DFT results

Cd2SiO4 (Pbam), (010) surface, 9.7 Å film / DFT (PBE) / E_vac − E_CBM 4.65 eV
AlB3N2P2(010) surface (Cm), 4.6 Å film / HSE06@PBE / E_vac − E_CBM 4.55 eV
molybdenum disulphide, isolated sheet / DFT (PBEsol) / E_vac − E_CBM 4.36 eV
Mg5S4Te(100) surface (I-4m2), 6.2 Å film / HSE06 hybrid DFT / E_vac − E_CBM 2.85 eV
zinc-blende magnesium selenide(110) surface (F-43m), 12.6 Å film / HSE06@PBE / E_vac − E_CBM 3.26 eV
orthorhombic zinc silicon nitride(100) surface (Pna2_1), 5.2 Å film / HSE06@PBE / E_vac − E_CBM 2.90 eV
HfAgRbTe3(001) surface (P2_1/m), 10.0 Å film / LAK / E_vac − E_CBM 4.02 eV
CuTe2Cl, isolated sheet / DFT (PBE) / E_vac − E_CBM 4.27 eV
GaCuBr4 (P2/m), isolated sheet, 1 layer / PBE+D3(BJ) / E_vac − E_CBM 4.67 eV
Sb2Te3 (R-3m), sheet, 3 layers / r2SCAN+rVV10 / E_vac − E_CBM 4.29 eV
ferroelectric lithium tantalate(11-20) surface (R3c), 10.3 Å film / PBE0@PBE / E_vac − E_CBM 2.34 eV
CsCl-type CsBr (Pm-3m), (110) surface, 12.0 Å film / PBE+D3(BJ) / E_vac − E_CBM 1.11 eV